Σ41 (540)[001] symmetric tilt grain boundary in fcc Au
functional: PBEsol + Landauer transport
remark: the same calculation in r2SCAN missed its lab check; may depend on the cell's size
resistance-area product: 0.104 fΩ m²
mean reflection coefficient for electrons: 8.52 %
area-normalised Landauer conductance, G/A: 0.8214 ×10¹⁵ S/m²